Computed values

| crystal | symmetry | system | functional | remark | effective phonon energy at charge +1, +1/0 configuration coordinate [meV] | relaxation energy in charge state 0, from the equilibrium geometry of charge state +1 [eV] | Huang–Rhys factor for lattice relaxation after the charge-state change +1 → 0, evaluated in charge state 0 | effective phonon energy at charge 0, +1/0 configuration coordinate [meV] | emission bandwidth at 0 K for electron capture by a center of charge +1 [eV] |
|---|---|---|---|---|---|---|---|---|---|
| monoclinic HfO2 | P21/c | vacancy of Hf, net spin 1 μB at charge +1 and 0 μB at charge 0 | HSE | the same atoms are lower as another defect; such values missed their lab check | 28 | 1.51 | 41 | 33 | 0.61 |